Sr₃ScTi₂O₉ [No. 164], lanthanum at the strontium position (La_Sr) (site 2 of 2), 1-in-6 replacement
functional: PBEsol
ΔE_sub: -3.09 eV

Cu₂CdSiS₄ [No. 31], tungsten at the cadmium position (W_Cd), 1-in-4 replacement
functional: r²SCAN
ΔE_sub: 4.05 eV